Simulation summary

Q: What does PBE+D3(BJ) give for BiSb3S3Te3 (Cm)?
A: The electron band mass is 0.21 m_0.

Task: estimate the DFT-PBEsol result for Al3PSb2 (Cm).
Answer: calculated largest energy gap near the Fermi level 0.754 eV and calculated E_LUMO − E_HOMO 0.754 eV

Q: What does vdW-DF-cx give for SnGeSe4 (P2/m) (remark: doubtful)?
A: The electronic DOS in a window of about ±0.2 eV centered on the Fermi energy is 0.131 states/eV per atom.

Task: estimate the DFT-PBEsol result for platinum ditelluride(11-20) surface (P-3m1) (thickness t = 4.1 Å).
Answer: γ_surf 0.7 J/m²

Task: estimate the PBEsol0 result for a neutral tin-on-silicon antisite (Sn_Si) in Si2GeSn (P-4m2) (32-atom simulation cell, +2.4% equibiaxial strain parallel to (001)).
Answer: calculated largest energy gap near the Fermi level 1.075 eV and calculated E_LUMO − E_HOMO 1.075 eV

Task: estimate the DFT-PBEsol result for Nb2W2Mo(100) surface (C2/m) (thickness t = 6.5 Å).
Answer: electronic DOS in a window of about ±0.2 eV centered on the Fermi energy 0.994 states/eV per atom

Q: What does DFT-PBEsol give for germanium on the bismuth site (Ge_Bi) in half-Heusler MgCuBi (F-43m) (substitution level 1/8)?
A: The electronic DOS in a window of about ±0.4 eV centered on the Fermi energy is 0.173 states/eV per atom.

Task: estimate the DFT-PBEsol result for a sheet of PdTa2Te3Se3.
Answer: electronic DOS in a window of about ±0.4 eV centered on the Fermi energy 0.225 states/eV per atom